First-principles data

At the HSE06 level, F3 Mn1 (space group #167) shows a calculated lowest direct bandgap of 1.17 eV.
At the HSE06 level, Na2Mg2Al(PO4)3 (space group C2) shows a calculated lowest direct bandgap of 6.81 eV.
According to HSE06, Li1 Mo1 O2 (space group #2) has a calculated lowest direct bandgap of 1.95 eV.
According to HSE06, DySF (space group P4/nmm) (remark: 4f levels left out) has a calculated lowest direct bandgap of 2.16 eV.
At the HSE06 level, Ba1 F4 Pr2 Te2 (space group #139) (remark: 4f levels left out) shows a calculated lowest direct bandgap of 1.42 eV.
According to HSE06, Ag2 Li1 S3 Sb1 Se1 (space group #7) has a calculated lowest direct bandgap of 1.71 eV.
According to HSE06+D3, Mo1 S2 (space group #187) has a calculated lowest direct bandgap of 2.35 eV, a calculated band gap including spin-orbit coupling of 1.73 eV, a volumetric mass density of 4.85 g/cm³ and an energy above the lowest-energy combination of other phases of 43 meV/atom. In the lab, Mo1 S2 (molybdenite, P63/mmc) shows a density of 4.9 g/cm³.
According to r2SCANh, CaAl9Bi2Sb7Te (space group R3m) has a calculated lowest direct bandgap of 1.55 eV, a volumetric mass density of 4.63 g/cm³ and an energy above the lowest-energy combination of other phases of 37 meV/atom.